First-principles data

When Mg2Ga2Se2S3 (P1) is calculated with r2SCAN, the compression modulus is 39 GPa. When Sc2Ni12P7 (P-6) is calculated with r2SCAN, the maximum phonon frequency ω_max at the Gamma point (no NAC) is 436 1/cm, the wavenumber of the softest optical phonon is 83 1/cm and the vibrational frequency of scandium moving in phase with its own copies is 203.5 1/cm. We ran r2SCAN on delta-Pd2Al3 and found that its phonon-limited resistivity at room temperature along the most conductive direction (r2SCAN, with any spin-orbit correction) is 5.69 μΩ-cm. We ran r2SCAN+U on Ho3WO7 (C2221) (remark: 4f moments left out; the magnetic order is undecided) and found that its total magnetic moment per atom is 0.09 μ_B/atom. When Fe3Co3Si2 (R3m) is calculated with r2SCAN, the E_f is -0.38 eV atom⁻¹. When LiNi4Zn8 (I4/mmm) is calculated with r2SCAN, the average volume per atom is 13.4 Å³/atom. We ran PBEsol on Cu6Zn2Ge (P-1) and found that its average volume per atom is 12.2 Å³/atom. We ran r2SCAN on Ho3WB7 (Cmcm) and found that its average volume per atom is 11.8 Å³/atom. When Ho3Ni6In2 (Im-3m) is calculated with r2SCAN, the ρph(300 K) along the best-conducting direction (r2SCAN) is 89.01 μΩ-cm. We ran HSE06 on ZnBeGe2N4 (I-4) and found that its theoretical Eg is 3.83 eV. We ran r2SCAN on Zr3Mn2Ga6 (Pmmn) and found that its E_f is -0.55 eV atom⁻¹. We ran r2SCAN on TiZn4 (Imma) and found that its compression modulus is 107 GPa. When Ho2S3 (R-3c) is calculated with r2SCAN+rVV10, the density ρ is 5.75 g/cc and the energy relative to competing phases is 25 meV/atom. As measured, Ho2S3 (monoclinic, P21/m) has a density of 5.92 g/cm³. We ran r2SCAN on Ag5Si2 (Cmcm) and found that its E_f is 0.28 eV atom⁻¹. We ran strained cells' levels (r2SCAN, without spin-orbit coupling) on MgBeSi2Sb4 (I-4) and found that its deformation potential constant for holes is 1.9 eV. We ran r2SCAN on YAuGe (P63mc) and found that its modulus of rigidity (G) is 48 GPa and its E-modulus is 125 GPa. We ran HSE06 on CsBeSbSe3 (P21/c) and found that its theoretical smallest direct band-gap energy Eg,dir is 2.85 eV. When D03 Ta3W is calculated with r2SCAN, the principal plasma energy ratio ħω_p,mid/ħω_p,max is 1, the flat-surface absorptance averaged over the solar spectrum is 34 %, the visible light transmittance of a film 200 nm thick is 0.00 %, the plasmonic quality factor −ε1/ε2 at 555 nm is 0.00, the reflectivity R(λ = 555 nm) is 45 % and the reflectance difference between polarizations at 555 nm is 0 points. We ran r2SCAN+rVV10 on Sc3GeC (Pm-3m) and found that its average volume per atom is 17.3 Å³/atom. We ran r2SCAN on Y2Zr2Rh (I4/mmm) and found that its E_f is -0.21 eV atom⁻¹. When BaGeWO6 (P312) is calculated with r2SCAN (remark: with a line 86% as strong at 315 cm⁻¹), the dominant Raman peak position (120–400 cm⁻¹ window) is 187 1/cm. We ran r2SCAN on Ti4VGe3 (P6322) and found that its maximum atomic magnetic moment μ_max is 0.54 μB, its magnetization is 0.00 T, its absolute DOS spin polarization at EF is 0.00 % and its lowest energy among non-FM spin configurations, referenced to FM is -7 meV per magnetic atom. When HfNF (P21/c) (temperature: 300) is calculated with HSE06, the phonon thermal conductivity along c at room temperature from Boltzmann transport calculations with the HSE06 hybrid functional is 6.34 W/m-K. We ran HSE06 on ZrMoO5 (C2/c) (remark: without LO-TO splitting) and found that its maximum zone-center phonon frequency (no LO-TO splitting) is 1008 1/cm.